Simulation summary

Compound  Symmetry  System  Functional  Remark  Result
ordered In₀.₂₅Ga₀.₇₅P  P3m1  -3.6% (101̄0) biaxial strain, out-of-plane dimension fixed  DFT-PBEsol  without LO-TO splitting  top optical phonon 416 cm⁻¹
RhPt₂Zn₃  P4/mmm  -  DFT-PBEsol  without LO-TO splitting  top optical phonon 229 cm⁻¹
Ta₄W₄TiRu  P1̄  -  PET-OMat-S (machine-learned potential)  -  energy of formation -0.12 eV per atom
GaAl₆P₄As₃  R3m  (112̄0) plane strained biaxially by +2%  DFT-r2SCAN  -  energy relative to the unstrained cell 9.357 meV/atom; mean in-plane stress, positive in tension 3.418 GPa
AsF₃ (arsenic trifluoride)  Pna2₁  pressure: 4.5 GPa  r2SCAN+D3(BJ)  -  longest distance from As to its first shell of neighbours 1.761 Å
CsNa₂ScCl₆  R3  -  HISS  -  volume 28.8 Å³ per atom
SiC (silicon carbide)  Cmmm  [010], [100] shear strain component = +2.25%  GFN1-xTB (tight binding)  -  energy relative to the unstrained cell 0.321 meV/atom; shear stress 0.304 GPa
ZrPtO4  I41md  -  DFT-HSE06  doubtful: it includes the strain energy of another functional's geometry  energy of formation -2.02 eV per atom